First-principles data

Formula; System; Functional; Remark; Result
regular C-C bond near the interface of SiO2 with the (0001) and (000-1) faces of 4H-SiC (model 4); 1.1 Å into the 4H-SiC from interface 1, the Si face, (0001), of 4H-SiC against SiO2, at a site bonded to 1 C + 3 Si; DFT-HSE06; "one site in one model; one charge is only metastable; this method missed its lab check; includes rebonding"; "vertical transition level for charge -2 to -1 above the VBM of 4H-SiC 2.24 eV; Franck-Condon relaxation energy in charge state -1 after the vertical transition from -2 1.47 eV; configuration coordinate displacement ΔQ for the -1/-2 transition 2.1 amu^½ Å"
an O vacancy near the interface of Al2O3 on 4H-SiC(0001); 5.4 Å into the amorphous Al2O3 from interface 1, the Si face, (0001), of 4H-SiC against Al2O3, at a site bonded to 3 Al; DFT-HSE06; "one site in one model; one charge is only metastable; this method missed its lab check; includes rebonding"; "vertical transition level for charge +1 to 0 above the VBM of 4H-SiC 1.67 eV; Franck-Condon relaxation energy in charge state 0 after the vertical transition from +1 1.80 eV; configuration coordinate displacement ΔQ for the +1/0 transition 4.1 amu^½ Å"